Relaxed structures from a DFT study of these cases:
- P on Si's site with added H near the interface of HfO2/SiO2 on Si0.75Ge0.25(001) strained to Si
- P on Si's site near the interface of HfO2/SiO2 on Si0.75Ge0.25(001) strained to Si

They can include metastable forms and reference structures, such as a clean host or a free molecule. Learned potentials proposed many of the starting structures, and made any amorphous part.

A periodic cell (Ge22H4Hf33O130PSi99, net moment 1 μB), relaxed in r2SCAN:
289
Lattice="10.8885 0 0 0 10.8885 0 1.0626 -0.3853 38.1647" pbc="T T T"
O 2.853 2.748 0.091
O 8.322 8.117 0.14
Si 4.058 3.845 0.238
Si 9.487 9.254 0.216
Si 1.603 1.733 0.34
Si 2.009 7.042 0.306
Si 4.08 9.373 0.302
Si 7.215 6.964 0.417
Si 7.511 1.786 0.501
Si 9.152 3.556 0.504
Si 0.255 8.121 1.517
Ge 2.835 0.041 1.561
Si 5.686 2.757 1.627
Si 8.523 0.034 1.652
Si 3.079 5.49 1.654
Ge 5.599 8.163 1.65
Ge 0.077 2.737 1.781
Ge 8.312 5.373 1.752
Si 4.304 1.358 2.959
Ge 1.568 4.193 3.016
Si 9.819 6.773 2.982
Si 1.53 9.505 2.992
Ge 7.03 9.596 2.99
Si 4.345 6.788 3.131
Si 9.776 1.276 3.193
Si 6.926 4.074 3.156
Si 5.623 0.024 4.396
Ge 2.941 2.718 4.38
Ge 8.413 8.142 4.371
Si 2.923 8.182 4.393
Si 8.357 2.696 4.45
Si 0.212 5.489 4.456
Si 5.661 5.455 4.538
Si 0.268 10.826 4.492
Si 1.599 1.35 5.83
Si 6.987 1.349 5.778
Si 4.267 4.086 5.809
Si 9.746 4.078 5.806
Si 1.577 6.835 5.78
Si 4.297 9.531 5.795
Si 9.752 9.501 5.799
Si 7.053 6.814 5.851
Si 2.978 0.025 7.196
Ge 8.366 -0.017 7.163
Si 0.221 2.715 7.189
Ge 5.621 2.698 7.171
Ge 2.915 5.462 7.188
Si 8.423 5.455 7.201
Ge 11.079 8.128 7.196
Si 5.668 8.179 7.197
Si 9.746 1.349 8.554
Si 4.306 1.354 8.62
Si 1.555 4.087 8.584
Ge 7.006 4.102 8.567
Si 4.326 6.799 8.572
Si 9.739 6.781 8.634
Ge 1.578 9.547 8.57
Si 7.021 9.52 8.597
Si 11.046 -0.018 9.939
Si 2.964 2.777 9.937
Si 5.703 0.013 9.973
Ge 8.361 2.677 9.973
Si 11.11 5.43 9.99
Si 5.641 5.45 9.974
Ge 2.969 8.15 9.982
Si 8.375 8.165 9.976
Si 1.567 1.373 11.158
Si 9.703 4.086 11.308
Si 6.996 6.807 11.32
Si 4.38 9.532 11.314
Si 7.013 1.334 11.442
Si 4.326 4.099 11.401
Si 1.583 6.788 11.375
Si 9.707 9.524 11.387
Ge 2.969 0.076 12.525
Ge 11.063 2.635 12.554
Ge 8.341 5.446 12.714
Si 11.104 8.161 12.719
Si 8.35 -0.045 12.827
Si 5.667 2.72 12.811
Si 2.999 5.514 12.755
Ge 5.691 8.172 12.773
Ge 1.563 4.046 13.901
Si 1.665 9.572 13.901
Si 4.285 1.303 14.095
Si 9.793 1.291 14.076
Si 9.745 6.807 14.101
Si 7.044 4.054 14.21
Si 4.218 6.961 14.233
Ge 7.029 9.506 14.371
Si 2.631 2.463 15.231
Si 0.548 0.148 15.294
Si 8.764 2.924 15.341
Si 10.93 5.182 15.257
P 5.821 5.728 15.375
Si 3.257 8.787 15.396
Si 5.054 10.406 15.428
Si 8.229 7.792 15.604
O 1.564 1.346 15.772
O 9.851 4.062 15.853
O 6.987 6.69 15.852
H 0.817 5.811 16.348
O 3.08 3.272 16.568
O 8.219 2.132 16.671
O 11.153 10.219 16.698
H 5.328 -0.037 16.825
O 5.138 5.378 16.768
O 2.45 8.622 16.854
O 8.817 7.987 17.129
Si 1.239 9.351 17.68
O 6.51 3.548 17.966
Si 7.88 2.689 18.148
Si 2.609 3.365 18.108
O 1.087 3.963 18.234
Si 5.351 4.632 18.221
O 10.031 5.879 18.17
Si 9.752 7.463 18.362
O 11.166 8.244 18.374
O 9.241 3.434 18.664
O 3.859 4.233 18.728
O 2.708 1.905 18.771
Si 10.516 4.461 18.81
O 1.919 10.269 18.832
O 7.41 1.52 19.138
O 5.978 5.566 19.386
Si 2.057 0.753 19.685
O 8.973 7.711 19.792
O 0.565 1.295 20.055
O 6.656 10.07 20.139
Si 7.521 0.545 20.41
O 10.74 4.708 20.382
O 9.121 0.262 20.569
Si 6.387 5.189 20.921
O 2.916 0.543 21.033
Si 10.378 1.031 21.207
O 7.827 4.529 21.206
Si 9.182 7.978 21.382
O 5.272 4.165 21.545
Hf 5.987 8.797 21.468
O 6.374 6.657 21.63
O 10.354 8.941 21.732
O 7.077 1.195 21.813
O 3.236 5.747 21.808
Hf 9.709 4.452 21.979
O 4.137 8.219 22.031
O 10.011 2.408 22.059
O 9.313 6.568 22.235
O 7.844 8.561 22.213
O 2.86 3.123 22.306
Si 3.886 4.357 22.328
O 1.538 7.687 22.3
O 11.02 0.267 22.487
Si 3.001 7.174 22.519
O 5.373 10.272 22.734
Hf 3.148 1.017 22.939
O 11.284 4.798 23.296
Hf 0.68 9.222 23.275
O 2.571 9.941 23.447
Hf 7.568 6.622 23.479
Hf 6.572 0.832 23.7
O 4.9 1.946 23.743
O 1.584 1.801 23.873
O 3.836 4.591 23.987
O 6.46 4.993 23.962
Hf 10.427 1.526 24.112
O 8.85 4.845 24.099
O 8.4 1.965 24.168
O 3.334 7.194 24.195
O 5.867 7.598 24.182
Hf 1.843 3.813 24.319
Hf 4.424 9.179 24.282
O 11.449 7.813 24.81
Hf 10.419 6.015 24.883
O 8.714 7.43 24.937
O 10.631 10.589 24.888
O 6.213 10.125 25.049
Hf 5.03 5.906 25.132
O 3.711 0.318 25.212
Hf 7.493 3.591 25.164
O 10.997 3.056 25.409
O 1.371 5.464 25.613
O 6.573 1.651 25.706
Hf 4.535 2.178 25.881
O 2.711 2.996 26.044
O 5.578 3.994 26.075
Hf 2.145 7.298 26.161
O 3.707 8.752 26.183
O 6.691 6.252 26.473
O 3.749 6.004 26.657
O 8.598 9.75 26.676
O 9.783 5.978 26.759
Hf 6.812 -0.267 26.915
Hf 8.291 7.565 26.936
Hf 10.516 10.403 26.944
O 1.453 0.758 27.004
O 1.272 9.1 27.023
O 7.987 3.737 27.057
Hf 3.013 10.452 27.062
O 9.921 1.436 27.188
Hf 0.933 2.698 27.308
O 4.686 0.864 27.509
O 6.491 8.793 27.714
Hf 6.503 4.895 28.043
O 1.934 6.881 28.222
O 9.965 7.923 28.176
O 7.262 1.112 28.347
O 10.384 3.896 28.354
Hf 8.871 2.477 28.533
O 2.239 3.767 28.471
O 4.902 3.641 28.599
Hf 3.369 5.453 28.645
O 8.015 6.152 28.699
Hf 9.949 5.836 28.906
O 5.216 6.366 28.998
O 2.765 9.698 29.023
O 10.614 10.314 29.028
Hf 0.825 8.491 29.134
Hf 5.595 1.859 29.362
O 0.919 1.848 29.504
Hf 5.762 8.304 29.547
O 7.294 3.451 29.558
O 5.405 10.46 29.815
O 3.725 1.485 30.052
O 11.062 6.916 30.269
O 9.272 1.859 30.426
Hf 2.353 2.948 30.355
O 2.9 5.091 30.532
O 7.376 8.179 30.528
Hf 10.895 0.469 30.74
Hf 3.602 10.339 30.676
O 9.534 4.644 30.893
O 4.399 8.447 31.045
O 0.913 9.34 31.043
O 5.847 2.484 31.395
Hf 7.925 3.223 31.551
O 1.942 0.835 31.758
O 1.052 3.667 31.808
Si 10.573 4.482 32.113
Si 7.707 8.383 32.097
O 3.5 3.361 32.225
O 7.071 4.907 32.232
Hf 11.16 7.848 32.303
O 9.878 0.073 32.432
O 2.389 7.191 32.417
O 9.168 7.822 32.361
O 7.459 9.932 32.466
Hf 2.51 5.162 32.616
Si 4.829 2.58 32.672
O 7.803 1.685 32.784
O 11.23 5.792 32.777
O 6.497 7.57 32.915
O 3.207 9.816 32.855
O 4.258 1.095 33.038
Si 8.405 0.225 33.079
Si 2.744 0.455 33.147
O 4.721 5.922 33.096
Hf 4.049 7.929 33.12
O 9.754 3.564 33.213
Si 6.371 5.916 33.248
O 5.436 3.296 34.007
O 11.192 8.697 34.095
O 1.922 0.759 34.466
O 2.437 5.167 34.578
O 8.26 0.041 34.703
O 7.18 5.816 34.663
Si 9.976 3.41 34.876
O 3.412 7.579 34.976
O 11.504 2.861 35.214
O 8.784 2.481 35.414
O 9.634 4.889 35.418
O 9.255 7.444 35.403
O 3.485 2.519 35.486
Si 5.112 2.773 35.537
Si 10.755 8.111 35.528
Si 1.953 1.939 35.591
Si 8.485 6.035 35.621
Si 2.436 6.416 35.604
Si 7.803 1.213 35.717
O 6.191 1.539 35.666
O 11.817 6.944 35.881
O 5.448 3.763 36.792
O 10.818 9.181 36.781
O 1.86 1.248 37.054
O 2.848 5.844 37.073
O 7.875 5.957 37.124
O 8.127 0.751 37.221
H 10.71 3.607 37.349
H 5.798 9.563 37.262
O 4.03 7.89 37.984

A periodic cell (Ge22H4Hf33O130PSi99, charge +1), relaxed in r2SCAN:
289
Lattice="10.8885 0 0 0 10.8885 0 1.0626 -0.3853 38.1647" pbc="T T T"
O 2.841 2.764 0.1
O 8.309 8.134 0.149
Si 4.047 3.862 0.219
Si 9.474 9.269 0.197
Si 1.589 1.748 0.322
Si 1.997 7.053 0.285
Si 4.07 9.387 0.273
Si 7.203 6.976 0.397
Si 7.501 1.798 0.478
Si 9.143 3.568 0.479
Ge 2.823 0.053 1.537
Si 0.243 8.134 1.496
Si 8.512 0.049 1.634
Si 5.677 2.77 1.604
Si 3.067 5.504 1.638
Ge 5.585 8.177 1.629
Ge 8.302 5.382 1.731
Ge 0.063 2.751 1.766
Si 4.291 1.371 2.928
Ge 1.554 4.209 2.991
Si 9.807 6.784 2.952
Si 1.516 9.518 2.963
Ge 7.016 9.61 2.963
Si 6.913 4.086 3.129
Si 4.332 6.804 3.106
Si 9.761 1.291 3.172
Ge 8.398 8.152 4.343
Si 5.606 0.036 4.371
Ge 2.929 2.73 4.353
Si 8.341 2.709 4.426
Si 0.196 5.503 4.433
Si 2.905 8.197 4.365
Si 5.648 5.466 4.508
Si 0.254 10.839 4.465
Si 6.97 1.361 5.747
Si 1.562 6.851 5.749
Si 1.585 1.361 5.797
Si 4.256 4.098 5.776
Si 9.73 4.09 5.775
Si 7.039 6.821 5.818
Si 4.277 9.542 5.762
Si 9.738 9.512 5.765
Ge 8.346 -0.01 7.132
Ge 5.605 2.707 7.144
Si 2.957 0.034 7.166
Si 0.206 2.728 7.155
Ge 2.904 5.476 7.155
Si 8.407 5.464 7.173
Ge 11.064 8.147 7.171
Si 5.648 8.183 7.157
Si 9.734 1.355 8.51
Si 1.546 4.099 8.537
Ge 6.99 4.11 8.535
Si 4.308 6.814 8.541
Ge 1.564 9.561 8.547
Si 4.285 1.359 8.583
Si 9.721 6.796 8.597
Si 6.998 9.52 8.55
Si 5.674 0.002 9.929
Si 11.023 -0.003 9.923
Ge 8.346 2.675 9.947
Si 2.941 2.787 9.898
Si 5.625 5.457 9.947
Si 11.108 5.452 9.943
Si 8.344 8.174 9.94
Ge 2.955 8.165 9.968
Si 1.551 1.388 11.131
Si 9.723 4.083 11.24
Si 6.971 6.819 11.287
Si 4.366 9.54 11.305
Si 7.005 1.296 11.382
Si 4.307 4.099 11.354
Si 1.573 6.793 11.351
Si 9.676 9.528 11.351
Ge 2.952 0.106 12.527
Ge 11.057 2.662 12.556
Si 5.654 2.697 12.748
Si 2.989 5.505 12.735
Ge 8.349 5.457 12.673
Si 11.073 8.168 12.685
Si 8.314 -0.061 12.827
Ge 5.668 8.162 12.786
Ge 1.557 4.064 13.905
Si 1.581 9.624 13.86
Si 9.746 1.323 14.044
Si 7.101 3.994 14.023
Si 4.287 1.329 14.098
Si 9.739 6.814 14.081
Si 4.213 6.913 14.243
Ge 7.004 9.486 14.388
Si 0.518 0.204 15.329
Si 2.642 2.509 15.255
Si 10.925 5.202 15.262
Si 3.18 8.815 15.347
Si 8.713 2.966 15.373
Si 5.026 10.414 15.425
Si 8.228 7.753 15.631
O 1.563 1.38 15.756
O 9.83 4.082 15.823
O 7.078 6.534 15.779
P 5.521 6.866 16.183
H 0.805 5.825 16.358
O 3.068 3.313 16.595
O 8.159 2.184 16.683
O 11.138 10.262 16.712
H 5.272 -0.057 16.834
O 2.409 8.664 16.815
O 5.067 5.553 16.959
O 8.823 7.995 17.138
Si 1.222 9.376 17.698
O 6.465 3.618 17.973
Si 2.589 3.372 18.144
Si 7.824 2.744 18.177
O 1.062 3.962 18.243
O 10.036 5.891 18.167
Si 5.309 4.688 18.321
Si 9.747 7.469 18.385
O 11.158 8.26 18.369
O 9.208 3.467 18.657
O 2.684 1.891 18.752
O 3.828 4.218 18.801
Si 10.497 4.474 18.834
O 1.916 10.273 18.844
O 7.36 1.564 19.151
O 5.961 5.584 19.487
Si 2.051 0.759 19.707
O 8.966 7.714 19.803
O 0.559 1.302 20.067
O 6.649 10.093 20.146
Si 7.501 0.575 20.42
O 10.723 4.726 20.397
O 9.107 0.306 20.55
O 2.917 0.559 21.046
Si 6.391 5.196 21.009
Si 10.364 1.05 21.219
O 7.831 4.528 21.25
Si 9.184 7.995 21.397
Hf 5.991 8.82 21.488
O 5.279 4.158 21.608
O 6.387 6.673 21.692
O 10.371 8.952 21.707
O 7.07 1.218 21.826
O 3.248 5.756 21.824
Hf 9.712 4.471 22.018
O 4.142 8.23 22.032
O 10.014 2.429 22.071
O 7.854 8.592 22.225
O 2.85 3.136 22.329
O 9.312 6.59 22.255
O 1.544 7.696 22.303
Si 3.88 4.365 22.363
O 10.991 0.274 22.498
Si 3.008 7.186 22.529
O 5.371 10.29 22.746
Hf 3.146 1.03 22.963
O 11.29 4.822 23.314
Hf 0.679 9.229 23.276
O 2.565 9.952 23.45
Hf 7.576 6.653 23.52
Hf 6.57 0.852 23.716
O 4.896 1.964 23.758
O 1.574 1.806 23.885
O 3.828 4.603 24.016
O 6.465 5.017 23.979
Hf 10.42 1.532 24.13
O 8.854 4.869 24.119
O 8.397 1.984 24.176
O 3.34 7.211 24.204
O 5.87 7.626 24.211
Hf 1.836 3.822 24.34
Hf 4.423 9.197 24.297
O 11.458 7.824 24.814
Hf 10.424 6.032 24.908
O 10.627 10.592 24.896
O 8.732 7.461 24.964
Hf 5.03 5.925 25.147
O 6.209 10.147 25.059
O 3.704 0.334 25.213
Hf 7.492 3.609 25.178
O 10.991 3.071 25.419
O 1.374 5.476 25.636
O 6.573 1.67 25.719
Hf 4.535 2.198 25.893
O 2.706 3.003 26.06
O 5.577 4.011 26.086
Hf 2.147 7.314 26.172
O 3.705 8.77 26.195
O 6.696 6.263 26.482
O 3.752 6.024 26.67
O 8.59 9.766 26.692
O 9.783 5.989 26.779
Hf 6.804 -0.255 26.929
O 1.443 0.77 27.009
Hf 8.288 7.584 26.958
O 1.267 9.111 27.03
Hf 10.509 10.414 26.951
O 7.986 3.751 27.069
Hf 3.006 10.469 27.068
O 9.913 1.448 27.189
Hf 0.926 2.709 27.32
O 4.68 0.876 27.514
O 6.486 8.8 27.72
Hf 6.499 4.908 28.054
O 1.933 6.896 28.232
O 9.96 7.938 28.191
O 7.257 1.122 28.358
O 10.379 3.904 28.366
Hf 8.865 2.486 28.538
O 2.232 3.78 28.479
O 4.896 3.65 28.603
Hf 3.364 5.464 28.651
O 8.011 6.164 28.713
Hf 9.943 5.844 28.917
O 5.212 6.374 29.009
O 2.757 9.712 29.026
O 10.61 10.327 29.035
Hf 0.822 8.503 29.139
Hf 5.588 1.871 29.364
O 0.913 1.858 29.508
O 7.287 3.46 29.564
Hf 5.755 8.313 29.551
O 5.397 10.466 29.815
O 3.72 1.495 30.058
O 11.059 6.927 30.279
O 9.266 1.871 30.435
Hf 2.347 2.957 30.359
O 2.896 5.101 30.54
O 7.372 8.19 30.529
Hf 10.888 0.48 30.744
Hf 3.596 10.348 30.677
O 9.524 4.656 30.898
O 4.389 8.454 31.049
O 0.909 9.352 31.047
O 5.841 2.491 31.398
Hf 7.917 3.231 31.552
O 1.937 0.846 31.761
O 1.044 3.678 31.811
Si 10.565 4.493 32.114
Si 7.697 8.394 32.097
O 3.49 3.368 32.231
O 7.061 4.917 32.23
Hf 11.15 7.856 32.295
O 9.869 0.081 32.436
O 2.379 7.201 32.421
O 9.158 7.834 32.371
O 7.446 9.943 32.466
Hf 2.5 5.173 32.612
Si 4.821 2.589 32.67
O 7.795 1.697 32.795
O 11.22 5.802 32.785
O 6.485 7.58 32.914
O 3.202 9.826 32.86
Si 8.395 0.234 33.075
Si 2.738 0.464 33.147
O 4.251 1.108 33.052
O 4.709 5.93 33.097
Hf 4.041 7.939 33.115
O 9.744 3.572 33.214
Si 6.359 5.927 33.241
O 5.429 3.31 34.005
O 11.191 8.706 34.093
O 1.913 0.769 34.467
O 2.421 5.171 34.579
O 8.25 0.046 34.701
O 7.17 5.825 34.658
Si 9.965 3.42 34.871
O 3.404 7.588 34.979
O 11.492 2.874 35.217
O 8.778 2.49 35.424
O 9.624 4.897 35.422
O 9.248 7.454 35.406
O 3.475 2.531 35.494
Si 5.102 2.784 35.526
Si 10.749 8.119 35.518
Si 1.942 1.953 35.58
Si 8.476 6.044 35.607
Si 2.426 6.424 35.593
Si 7.792 1.222 35.705
O 6.18 1.553 35.672
O 11.81 6.959 35.897
O 5.436 3.778 36.784
O 10.804 9.197 36.772
O 1.845 1.264 37.049
O 2.838 5.845 37.066
O 7.862 5.968 37.115
O 8.111 0.751 37.213
H 5.788 9.576 37.236
H 10.718 3.63 37.336
O 4.017 7.903 37.975

A periodic cell (Ge22H4Hf33O130PSi99, charge +1), relaxed in r2SCAN:
289
Lattice="10.8885 0 0 0 10.8885 0 1.0626 -0.3853 38.1647" pbc="T T T"
O 2.85 2.746 0.102
Si 4.056 3.843 0.23
O 8.318 8.117 0.153
Si 9.484 9.251 0.21
Si 1.598 1.73 0.331
Si 2.006 7.037 0.296
Si 4.078 9.371 0.292
Si 7.212 6.96 0.409
Si 7.51 1.784 0.49
Si 9.149 3.554 0.495
Si 0.252 8.116 1.509
Ge 2.83 0.037 1.551
Si 8.521 0.033 1.643
Si 5.684 2.753 1.618
Si 3.077 5.486 1.646
Ge 5.594 8.158 1.641
Ge 8.307 5.368 1.745
Ge 0.071 2.732 1.774
Si 4.3 1.353 2.946
Ge 1.563 4.189 3.003
Si 9.815 6.768 2.971
Si 1.526 9.499 2.98
Ge 7.026 9.593 2.977
Si 6.921 4.069 3.147
Si 4.341 6.783 3.121
Si 9.772 1.272 3.185
Si 5.619 0.018 4.382
Ge 2.936 2.713 4.365
Si 8.352 2.691 4.439
Si 0.207 5.483 4.443
Ge 8.408 8.137 4.356
Si 2.918 8.177 4.381
Si 5.656 5.45 4.529
Si 0.264 10.82 4.481
Si 1.595 1.344 5.815
Si 6.982 1.343 5.764
Si 4.261 4.079 5.796
Si 9.742 4.072 5.791
Si 1.572 6.828 5.765
Si 7.05 6.809 5.838
Si 4.293 9.524 5.78
Si 9.746 9.495 5.785
Ge 8.361 -0.022 7.149
Si 2.973 0.016 7.178
Si 0.214 2.707 7.173
Ge 5.615 2.689 7.155
Si 8.42 5.449 7.186
Ge 2.908 5.454 7.175
Ge 11.074 8.121 7.18
Si 5.664 8.172 7.181
Si 9.742 1.342 8.54
Ge 7.003 4.092 8.547
Si 4.3 1.342 8.602
Si 1.546 4.077 8.567
Si 4.321 6.792 8.555
Si 9.737 6.773 8.617
Ge 1.574 9.539 8.553
Si 7.017 9.514 8.58
Si 11.043 -0.027 9.925
Si 2.951 2.76 9.916
Si 5.697 0.004 9.959
Ge 8.357 2.671 9.96
Si 5.636 5.438 9.953
Si 11.105 5.421 9.978
Ge 2.965 8.143 9.967
Si 8.373 8.159 9.957
Si 1.559 1.362 11.152
Si 9.699 4.077 11.3
Si 6.989 6.801 11.293
Si 4.368 9.53 11.302
Si 7.009 1.322 11.427
Si 4.316 4.082 11.368
Si 1.579 6.779 11.36
Si 9.706 9.515 11.371
Ge 2.961 0.068 12.532
Ge 11.059 2.63 12.555
Si 2.988 5.478 12.737
Ge 8.337 5.46 12.708
Si 11.105 8.151 12.708
Si 8.344 -0.056 12.819
Si 5.641 2.7 12.795
Ge 5.699 8.166 12.759
Ge 1.558 4.031 13.912
Si 1.665 9.549 13.908
Si 4.283 1.286 14.108
Si 9.778 1.289 14.074
Si 9.754 6.808 14.102
Si 7.006 4.063 14.182
Si 4.252 6.895 14.206
Ge 7.028 9.497 14.372
Si 0.547 0.138 15.322
Si 2.634 2.458 15.252
Si 10.931 5.181 15.27
Si 8.74 2.92 15.375
P 5.852 5.726 15.421
Si 3.271 8.747 15.427
Si 5.067 10.394 15.453
Si 8.253 7.803 15.623
O 1.566 1.336 15.776
O 9.827 4.07 15.834
O 7.024 6.673 15.873
H 0.815 5.803 16.364
O 3.075 3.274 16.58
O 8.221 2.119 16.696
O 11.161 10.205 16.716
O 5.131 5.405 16.786
H 5.324 -0.059 16.855
O 2.46 8.627 16.871
O 8.844 7.998 17.135
Si 1.248 9.349 17.717
O 6.522 3.576 17.916
Si 2.605 3.364 18.129
Si 7.876 2.699 18.175
O 1.086 3.966 18.236
Si 5.356 4.635 18.245
O 10.033 5.877 18.164
Si 9.761 7.459 18.385
O 11.183 8.231 18.388
O 9.244 3.439 18.661
O 3.863 4.232 18.731
O 2.709 1.902 18.776
Si 10.518 4.468 18.833
O 1.933 10.274 18.845
O 7.369 1.552 19.163
O 5.991 5.564 19.395
Si 2.064 0.757 19.714
O 8.971 7.713 19.795
O 0.569 1.296 20.065
O 6.651 10.081 20.144
Si 7.513 0.555 20.427
O 10.743 4.722 20.394
O 9.119 0.289 20.541
Si 6.398 5.199 20.942
O 2.928 0.547 21.05
Si 10.371 1.041 21.214
O 7.836 4.53 21.2
Si 9.186 7.99 21.39
O 5.277 4.175 21.55
Hf 5.987 8.815 21.492
O 6.389 6.673 21.631
O 10.37 8.948 21.707
O 7.086 1.196 21.833
O 3.24 5.752 21.807
Hf 9.711 4.461 22.004
O 4.135 8.225 22.007
O 10.011 2.42 22.058
O 9.313 6.579 22.236
O 7.856 8.581 22.22
O 2.871 3.126 22.312
Si 3.89 4.365 22.337
O 1.54 7.692 22.299
O 10.995 0.269 22.494
Si 3.005 7.182 22.516
O 5.361 10.291 22.748
Hf 3.161 1.024 22.965
O 11.292 4.808 23.299
Hf 0.68 9.225 23.276
Hf 7.576 6.643 23.494
O 2.568 9.945 23.45
Hf 6.575 0.839 23.724
O 4.91 1.963 23.76
O 1.582 1.805 23.87
O 3.837 4.605 23.992
O 6.467 5.011 23.957
Hf 10.427 1.529 24.127
O 8.856 4.855 24.097
O 8.402 1.976 24.173
O 3.342 7.21 24.191
O 5.87 7.619 24.173
Hf 1.847 3.818 24.327
Hf 4.42 9.193 24.297
O 11.454 7.817 24.809
Hf 10.425 6.021 24.895
O 8.725 7.441 24.945
O 10.634 10.59 24.893
Hf 5.034 5.919 25.132
O 6.213 10.133 25.061
O 3.711 0.329 25.21
Hf 7.494 3.603 25.167
O 11.001 3.066 25.412
O 1.379 5.47 25.618
O 6.58 1.659 25.721
Hf 4.543 2.19 25.902
O 2.715 3 26.046
O 5.582 4.007 26.066
Hf 2.148 7.305 26.166
O 3.71 8.761 26.191
O 6.697 6.257 26.467
O 3.755 6.014 26.656
O 8.598 9.755 26.683
O 9.788 5.981 26.766
Hf 6.809 -0.267 26.932
Hf 8.294 7.573 26.947
Hf 10.515 10.408 26.95
O 1.453 0.764 27.004
O 1.272 9.104 27.025
O 7.991 3.743 27.057
Hf 3.011 10.458 27.069
O 9.921 1.443 27.185
Hf 0.933 2.703 27.314
O 4.69 0.858 27.512
O 6.497 8.787 27.719
Hf 6.505 4.899 28.042
O 1.937 6.886 28.224
O 9.965 7.926 28.184
O 7.267 1.112 28.356
O 10.386 3.899 28.358
Hf 8.872 2.48 28.536
O 2.243 3.769 28.472
O 4.907 3.63 28.58
Hf 3.368 5.455 28.644
O 8.015 6.157 28.7
Hf 9.948 5.838 28.914
O 5.218 6.36 28.999
O 2.762 9.704 29.025
O 10.615 10.318 29.031
Hf 0.826 8.495 29.138
Hf 5.598 1.861 29.365
O 0.92 1.851 29.503
O 7.295 3.456 29.559
Hf 5.764 8.299 29.552
O 5.408 10.455 29.812
O 3.729 1.486 30.054
O 11.065 6.918 30.274
O 9.274 1.865 30.429
Hf 2.355 2.948 30.357
O 2.908 5.09 30.532
O 7.379 8.174 30.532
Hf 10.896 0.473 30.743
Hf 3.607 10.339 30.676
O 9.533 4.649 30.895
O 4.398 8.444 31.046
O 0.911 9.343 31.045
O 5.848 2.488 31.395
Hf 7.925 3.226 31.552
O 1.944 0.839 31.758
O 1.052 3.672 31.806
Si 10.573 4.485 32.112
Si 7.706 8.384 32.1
O 3.498 3.36 32.228
O 7.071 4.91 32.233
Hf 11.159 7.85 32.302
O 9.877 0.076 32.433
O 2.389 7.193 32.419
O 9.168 7.825 32.37
O 7.457 9.934 32.464
Hf 2.51 5.165 32.613
Si 4.829 2.581 32.672
O 7.802 1.688 32.788
O 11.23 5.794 32.781
O 6.494 7.572 32.919
O 3.209 9.817 32.855
O 4.259 1.097 33.043
Si 8.403 0.227 33.076
Si 2.746 0.456 33.145
O 4.719 5.922 33.097
Hf 4.049 7.931 33.12
O 9.754 3.564 33.212
Si 6.369 5.918 33.247
O 5.436 3.299 34.008
O 11.196 8.696 34.098
O 1.923 0.759 34.465
O 2.433 5.163 34.577
O 8.259 0.039 34.701
O 7.178 5.816 34.663
Si 9.974 3.41 34.873
O 3.411 7.578 34.979
O 11.501 2.862 35.218
O 8.785 2.481 35.419
O 9.634 4.887 35.421
O 9.255 7.443 35.41
O 3.484 2.519 35.494
Si 5.111 2.772 35.532
Si 10.756 8.108 35.526
Si 1.951 1.94 35.586
Si 8.484 6.033 35.615
Si 2.435 6.413 35.599
Si 7.802 1.213 35.71
O 6.19 1.54 35.669
O 11.818 6.944 35.892
O 5.446 3.761 36.792
O 10.815 9.18 36.782
O 1.855 1.248 37.052
O 2.848 5.836 37.07
O 7.874 5.953 37.123
O 8.123 0.746 37.218
H 10.717 3.613 37.348
H 5.799 9.562 37.256
O 4.025 7.889 37.984
